Calculated properties

HSE06 run on GaAl3P4 (P-43m, no. 215), substitutional Ir impurity at the Al site, an ordered alloy finished: shortest Ir–P bond length, q = -2 = 2.30 Å, distance of the Ir atom from the lattice site, charge -2 = 0.15 Å